gas-phase dissociative electron attachment e⁻ + SiCl2(py) → SiCl(py)⁻ + Cl, py: pyridine by r²SCAN-D4//ωB97X-D3(BJ) (remark: not checked against measurements) => thermochemical onset at 0 K 2.94 eV
gas-phase dissociative ionization e⁻ + GaCl(OEt) → GaCl + OEt⁺ (rearranged) + 2 e⁻ by ωB97M-V//ωB97X-D3(BJ) (remark: not checked against measurements) => thermochemical onset at 0 K 7.61 eV
gas-phase ion-pair formation e⁻ + AlMe2(CH2tBu) → AlMe(CH2tBu)⁺ + CH3⁻ + e⁻ by ωB97M-V//ωB97X-D3(BJ) (remark: not checked against measurements) => thermochemical onset at 0 K 9.15 eV
SnFCl⁺ + Cl + 2e⁻ channel in electron ionization of gaseous SnFCl2 by CCSD(T)//ωB97X-D3(BJ) (remark: not checked against measurements) => thermochemical onset at 0 K 12.14 eV
the gas-phase ion-pair formation e⁻ + Al(CH2SiMe3)Cl2 → Al(CH2SiMe3)Cl⁺ (rearranged) + Cl⁻ + e⁻ by r²SCAN-D4//ωB97X-D3(BJ) (remark: not checked against measurements) => thermochemical onset at 0 K 7.74 eV
gas-phase dissociative ionization e⁻ + ZnMe(hfac) → ZnMe + hfac⁺ (rearranged) + 2 e⁻, hfac: hexafluoroacetylacetonato by ωB97M-V//ωB97X-D3(BJ) (remark: not checked against measurements) => thermochemical onset at 0 K 14.44 eV
the gas-phase dissociative electron attachment e⁻ + SiEt2Cl → SiEtCl + C2H5⁻ by PBE0-D3(BJ)//ωB97X-D3(BJ) (remark: not checked against measurements) => thermochemical onset at 0 K 2.73 eV
BI⁺ + I + 2e⁻ channel in electron ionization of gaseous BI2 by PBE0-D3(BJ)//ωB97X-D3(BJ) (remark: not checked against measurements) => thermochemical onset at 0 K 11.52 eV
gas-phase dissociative ionization e⁻ + n-C3F7OCF=CF2 → CF2OCFCF2 + C2F5⁺ + 2 e⁻, parent molecule: perfluoro(propyl vinyl ether) by B2GP-PLYP-D3(BJ)//ωB97X-D3(BJ) (remark: this method's mean absolute error is over its lab check's limit) => thermochemical onset at 0 K 13.04 eV
ion-pair dissociation of gaseous LiF into Li⁺ and F⁻ by electron impact by CCSD(T)//ωB97X-D3(BJ) (remark: not checked against measurements) => thermochemical onset at 0 K 7.94 eV
gas-phase dissociative ionization e⁻ + PO(OMe)2 → PO(OMe) + OCH3⁺ (rearranged) + 2 e⁻ by CCSD(T)//ωB97X-D3(BJ) (remark: not checked against measurements) => thermochemical onset at 0 K 9.00 eV
electron-attachment-induced fragmentation of vapor-phase GaHFCl into GaHCl⁻ and neutral F by B2GP-PLYP-D3(BJ)//ωB97X-D3(BJ) (remark: not checked against measurements) => thermochemical onset at 0 K 3.55 eV
Fe(CO)4⁺ + F + 2e⁻ channel in electron ionization of gaseous FeF(CO)4 by ωB97M-V//ωB97X-D3(BJ) (remark: not checked against measurements; a ground state's spin is unsure) => thermochemical onset at 0 K 10.92 eV
CFBr + F⁻ channel of DEA to gaseous CF2Br by ωB97M-V//ωB97X-D3(BJ) (remark: not checked against measurements) => thermochemical onset at 0 K 0.65 eV
gas-phase ion-pair formation e⁻ + ZnCl(NEt2) → Zn(NEt2)⁺ + Cl⁻ + e⁻ by ωB97M-V//ωB97X-D3(BJ) (remark: not checked against measurements) => thermochemical onset at 0 K 8.20 eV
the gas-phase ion-pair formation e⁻ + GeMe3(SiMe3) → GeMe3⁻ + SiMe3⁺ + e⁻ by ωB97M-V//ωB97X-D3(BJ) (remark: not checked against measurements) => thermochemical onset at 0 K 8.11 eV